Calculated properties

With r²SCAN+rVV10, we obtain for NiSi(010) (Pnma, b < a and b < c) with 7.1 H atoms per nm² adsorbed on the clean surface (1.13 nm^2 surface supercell) (remark: a rebuilt layer, which a real surface needn't reach; from a provisional projection; the starting surface has a lower form) a mean ICOHP per H–Si bond, added H with 1 Si neighbours of -5.92 eV and a mean ICOBI per H–Si bond, added H with 1 Si neighbours of 0.85.
With dielectric-dependent range-separated hybrid r²SCAN, we obtain for the Sb adatom on free-standing penta-PdSe2 monolayer a stable charge state at midgap Fermi level of 0.00 e, a most positive stable charge state of 1 e and a lowest stable charge state of -1 e.
With r²SCAN + T-matrix and Boltzmann transport, we obtain for substitutional Sn on the Ga site (Sn(Ga)) in GaN (defects of charge +1 at 1×10²⁰ cm⁻³, 300 K, single-mode relaxation time approximation, no scattering by free electrons or holes) (remark: this method missed its lab check on dopants that give free carriers; the defect's scattering is probably a little low) a ν at 50% cumulative κL of 2.5 THz and a phonon mean-free-path threshold below which 50% of heat conduction occurs of 500 nm.
With PBEsol on HSE06 geometries, we obtain for interstitial C adjacent to interstitial C (C(i)–C(i)) in Si (charge -1, spin 1/2, about Cs symmetry, nucleus: Si with 1 C at 1.79 Å and 3 Si at 2.33 to 2.38 Å, 1.79 Å from the atom with the most spin) a spin-up minus spin-down electron count in the atom's Voronoi cell of 0.022 electrons.
Calculations on the reaction Ru(EtCp)(dmpd)* + O* → Ru(cyclo[C(CH2CH2)CHCHCHCH])(dmpd)* + OH* on Ru(10-11) (dmpd: 2,4-dimethylpentadienyl) with rev-vdW-DF2 yield a carbon-hydrogen distance in the activated complex (bond being broken) of 1.39 angstrom, a H–O distance in the transition state, forming bond of 1.26 angstrom, a transition-state imaginary-mode wavenumber with immobile slab atoms, sign dropped of 1485 1/cm, a net Bader charge of the adsorbate at the transition state of -0.99 e and a ZPE correction to the forward barrier of -0.15 eV.
With HSE06 on r²SCAN+rVV10 geometries, we obtain for rock salt Ga0.75Sc0.25N with compensating vacancies on 2.08% of the cation sites and compensating vacancies on 2.08% of the N sites (relaxed lattice parameters and positions (zero stress), one Ga35Sc12N47 SQS, no configurational averaging) (remark: this method missed its lab check) a calculated energy gap (counting any defect levels) of 2.3 eV.
With r²SCAN-D4//ωB97X-D3(BJ), we obtain for the SrCl + Cl⁻ channel of DEA to gaseous SrCl2 (remark: not checked against measurements) a thermochemical reaction threshold ΔE(0 K) of 1.34 eV.
With harmonic transition-state theory on RPBE//rev-vdW-DF2, we obtain for CH3CHO* + O* -> CH3CO* + OH* on Mo (110) (remark: a lower path, on which other bonds change too, may exist) a lg(kf/s⁻¹) at 200 °C, site-normalised, unit coverages of -2.9, a lg(kf/s⁻¹) at 300 °C, site-normalised, unit coverages of -0.1, a lg(kf/s⁻¹) at 400 °C, site-normalised, unit coverages of 1.9 and a log10 of the backward rate constant in site⁻¹ s⁻¹ at 300 °C and unit coverages of 4.7.